formula & space group & functional & result \\
\hline
tetragonal ZrPd$_{12}$Al$_3$ intermetallic & P4/mmm & r2SCAN & volume-normalised absorption cross-section of a small spherical particle in water over 400–700 nm 12 μm²/μm³; volume-normalised absorption cross-section of a small spherical particle in water over 700–1350 nm 4.5 μm²/μm³ \\
rhombohedral Sr$_5$InAl$_8$ intermetallic & R$\bar{3}$m & r2SCAN & wavelength at the reflectance minimum 630 nm; reflectance at the dip 53 % \\
monoclinic K$_3$BAs$_2$ & C2/c & r2SCAN+rVV10 & hole effective mass at 10° from [10$\bar{1}$] 0.84 m_e; hole mass along the b-axis 1.5 m_e; hole effective mass at 12° from [101] 2.2 m_e \\
hexagonal Mg$_6$ZnIn$_2$ intermetallic & P$\bar{6}$2m & r2SCAN & ε″ (interband, 3 eV) 7.8; ε″ (interband, 5 eV) 1.3 \\
orthorhombic RbAgH$_2$Br$_4$ & I222 & HSE06 & calculated minimum vertical gap between the valence and conduction bands 4.48 eV; calculated E$_g$^SOC 4.26 eV \\
trigonal lanthanum gadolinium copper oxide LaGdCu$_2$O$_4$ & P$\bar{3}$m1 & r2SCAN & splitting between the top valence band and the next same-spin band 0.00 eV \\
orthorhombic gallium tin telluride Ga$_2$SnTe$_4$ & Cccm & r2SCAN+rVV10 & number of electrons in occupied 5s states per Te atom 1.7; barycentre of the filled part of the Te 5s band referenced to the valence band edge E$_v$ -10.62 eV; number of electrons in occupied 5p states per Te atom 4.3; barycentre of the filled part of the Te 5p band referenced to the valence band edge E$_v$ -2.20 eV \\
monoclinic Ca$_3$Zn$_3$In intermetallic & C2/m & r2SCAN & unscreened plasma energy of the conduction electrons 3.52 eV; lowest bare plasma energy over all polarisations 2.79 eV; lowest-energy plasmon 10.83 eV; localised surface plasmon Q factor (−ε$_1$/ε$_2$) for 633 nm light 0.95; opaque-surface solar absorptance α$_{sol}$ 32 %; VLT (10 nm film) 39 % \\
orthorhombic La$_3$Cu$_2$Al$_2$ intermetallic & Immm & r2SCAN & ε″ (interband, 0.5 eV) 82; ε″ (interband, 0.75 eV) 57; ε″ (interband, 1 eV) 39; ε″ (interband, 1.25 eV) 31; ε″ (interband, 1.5 eV) 26; ε″ (interband, 2 eV) 16 \\
Cs2YPuS4 & P2/m & r2SCAN+rVV10 shifted to the HSE06 gap & calculated onset energy in excess of the band gap E$_g$ 0.20 eV; photon energy at which the direct absorption coefficient reaches 10 μm⁻¹ 4.00 eV; α$_{dir}$(589 nm) 1.4 per μm; η$_{max}$ of an ideal 0.5 μm thick solar cell (direct transitions only) 19.3 % \\
hexagonal zirconium manganese sulfide Zr$_6$MnS$_2$ & P$\bar{6}$2m & r2SCAN & mean atomic volume 19 Å^3/atom \\
triclinic dinickel germanide (Ni$_2$Ge) & P$\bar{1}$ & HSE06 & calculated energy gap 0.0 eV \\